Computed values

Ca₆CuPd₃ (P2₁/m, no. 11); r2SCAN; number of 4d electrons per palladium atom in filled states 9.7; occupied Pd 4d band center relative to the Fermi level -2.93 eV; number of 3d electrons per copper atom in filled states 9.9; occupied Cu 3d band center relative to the Fermi level -2.89 eV
Ga₄Ir₃Ni (I4/mmm, no. 139); r2SCAN; number of 3d electrons per nickel atom in filled states 8.9; occupied Ni 3d band center relative to the Fermi level -2.04 eV; number of 5d electrons per iridium atom in filled states 8.1; occupied Ir 5d band center relative to the Fermi level -3.21 eV; number of 4s electrons per gallium atom in filled states 1.0; occupied Ga 4s band center relative to the Fermi level -8.25 eV
AgCu₆La₄S₁₀ (P-1, no. 2); r2SCAN; number of 4d electrons per silver atom in filled states 9.8; occupied Ag 4d band center relative to the Fermi level -3.63 eV; number of 5d electrons per lanthanum atom in filled states 1.8; number of 4f electrons per lanthanum atom in filled states 0.2; occupied La 4f band center relative to the Fermi level -1.77 eV; number of 3d electrons per copper atom in filled states 9.7
Ge₃MgRh₄Y₂ (P-4m2, no. 115); r2SCAN; number of 4d electrons per yttrium atom in filled states 1.9; occupied Y 4d band center relative to the Fermi level -2.68 eV; number of 4d electrons per rhodium atom in filled states 8.5; occupied Rh 4d band center relative to the Fermi level -2.78 eV; number of 4s electrons per germanium atom in filled states 1.4; occupied Ge 4s band center relative to the Fermi level -9.45 eV
Pd3Cu4Au2 (C2/m); r2SCAN; number of 4d electrons per palladium atom in filled states 9.5; occupied Pd 4d band center relative to the Fermi level -2.62 eV; number of 3d electrons per copper atom in filled states 9.8; occupied Cu 3d band center relative to the Fermi level -2.31 eV; number of 5d electrons per gold atom in filled states 9.7; occupied Au 5d band center relative to the Fermi level -4.68 eV
B₂NiO₆Sn (R-3, no. 148); r²SCAN+U; number of 2p electrons per boron atom in filled states 1.0; DOS-weighted average of E − E_VBM over occupied B 2p states -4.94 eV; number of 2p electrons per oxygen atom in filled states 5.0; DOS-weighted average of E − E_VBM over occupied O 2p states -3.32 eV
La5IrAg2 (Pbam); r2SCAN; number of 5d electrons per lanthanum atom in filled states 2.2; occupied La 5d band center relative to the Fermi level -1.65 eV; number of 4f electrons per lanthanum atom in filled states 0.1; occupied La 4f band center relative to the Fermi level -1.80 eV; number of 5d electrons per iridium atom in filled states 7.8; occupied Ir 5d band center relative to the Fermi level -3.01 eV
Ir2CrGa (I4/mmm); r2SCAN; number of 5d electrons per iridium atom in filled states 8.0; occupied Ir 5d band center relative to the Fermi level -3.21 eV; number of 3d electrons per chromium atom in filled states 4.9; occupied Cr 3d band center relative to the Fermi level -2.36 eV; number of 4s electrons per gallium atom in filled states 1.2; occupied Ga 4s band center relative to the Fermi level -7.69 eV